rev-vdW-DF2 gives CH₂NC* dissociation into CH₂* and CN* on Mo(110) a N–C distance in the transition state, breaking bond of 1.78 Å, an absolute value of the transition-state imaginary frequency, frozen slab of 481 cm⁻¹, a Q_ads^TS (Bader, net) of -1.51 e and a ZPE(TS) − ZPE(reactant state) of -0.10 eV.
scalar-relativistic CCSD(T) predicts that an isolated pair of neutral H and Zn atoms (lowest electronic state found, head-on collision, by centre-of-mass energy) (remark: not checked against measurements) has a r_min at 1000 eV of 0.1608 Å and a r_min at 3000 eV of 0.0812 Å.
ωB97X-D3(BJ) predicts that gaseous SeMeBr⁺ (doublet, cation of: bromo(methyl)selenium) has a zero-point energy EZP of 1.040 eV, a lowest harmonic wavenumber ν̃_min of 134 cm⁻¹ and a highest ν_harm of 3188 cm⁻¹.
r2SCAN+rVV10 gives a C atom (bonded to H, O and 2 C) of intact adsorbed iPrOH on hydroxylated monoclinic ZrO2(-111), with 4.5 bridging OH per nm² (coverage 0.75 per nm²) (remark: a bond of the surface opens) a bond length d(C-H) of 1.10 Å, a bond length d(C-O) of 1.44 Å, a r(C-C) of 1.52 Å and a vertical distance above the highest heavy atom of the adsorbate-free surface of 1.3 Å.
LC-ωPBE-D3(BJ)/SMD//B3LYP-D4 gives the aqueous cleavage of the Si-O bond of SiH-O at a corner of the cage Si4O6, whose other corners bear H (a cluster model of hydrogen silsesquioxane) by H3PO4 (3 further explicit waters, etchant at 1 mol/L, associative path) (remark: this method missed its lab check) a ΔG‡(25 °C, largest rise from reactants or any earlier minimum) of 38.5 kJ/mol and a log₁₀(k_TST/s⁻¹) per bond (25 °C, [etchant] = 1 M) of 6.1.
PBE0-D3(BJ) predicts that the gas-phase reaction BMe2F → BMeF + Me (remark: not checked against measurements) has a bond dissociation enthalpy, ΔH_298 of 431.8 kJ/mol and a reaction entropy ΔSr (298 K, 1 bar) of 164 J/(mol K).
RPBE//rev-vdW-DF2 predicts that the reaction CH₃NCH₂* + O* → CH₃NCH* + OH* on the Ru(0001) surface has a barrier height from the separately adsorbed reactants of 1.32 eV.
RPBE//r2SCAN+rVV10 gives the etch step *OH + *OH → *O + H2O(g) (H2O forming from OH and a neighbouring OH; once the site has reacted with 2 HCl) on bare amorphous HfO2 (1.19 nm² cell) (remark: not checked against measurements; one patch of a glass that a learned potential made; other bonds change too; the initial surface may have a lower form) a ΔE_rxn (separated products, best site found) of 0.56 eV.
CCSD(T)//ωB97X-D3(BJ) predicts that the gas-phase dissociative electron attachment e⁻ + iPr → CMe2 + H⁻ (parent molecule: isopropyl radical) (remark: not checked against measurements; a ground state's spin is unsure) has an Eth (thermochemical, 0 K) of 3.66 eV.
r2SCAN+rVV10 gives Au on W(110) in pseudomorphic registry (2 monolayers) an E_vac − EF of 5.08 eV, a minimum first-layer–substrate W distance of 2.85 Å, a Bader charge q per atom, first atomic layer of -0.26 e, a magnitude of the Hirshfeld spin population N↑ − N↓ per atom in the top layer of 0.00 μB and a top-layer d-band center, εd − EF of -3.80 eV.
r2SCAN meta-GGA predicts that S on O's site in β-Ga2O3 in C2/m (charge +2, on the O site with 3 Ga at 1.84 to 1.94 Å) (remark: such values missed their lab check) has an initial-state O 1s core-level shift ΔEB with respect to the perfect crystal for the atom at 1.7 Å from the defect centre of 2.76 eV, an O 1s binding energy shift from the defect-free crystal in the initial-state approximation, for one atom 2.8 Å from the defect centre (lower value of 2 site types at this distance) of 0.57 eV, an initial-state chemical shift of the oxygen 1s binding energy, referenced to the perfect lattice, for the atom with the higher value of 2 distinct kinds lying 2.8 Å from the centre of the defect of 0.72 eV, an initial-state O 1s core-level shift ΔEB with respect to the perfect crystal for the atom at 2.9 Å from the defect centre of 0.83 eV, an O 1s EB(defective) − EB(pristine), initial state only, single atom, 3rd highest value of 3 kinds of site at 3.0 Å from the defect centre of 0.55 eV and an initial-state ΔEB(O 1s) w.r.t. perfect crystal (one atom at r = 3.0 Å from defect center, 2nd highest value of 3 site types at this r) of 0.67 eV.
rev-vdW-DF2//r2SCAN+rVV10 gives the reaction SiCl2(g) → SiCl2* (addition to dangling bonds; the Si atom bridges the two sites) at neighbouring atoms of two dimers in one row (bare Ge and bare Ge) on clean Ge(001)-(2×1) surface (2.56 nm² cell) (remark: not checked against measurements) an energy change on going from the separated reactants to the product of -1.83 eV.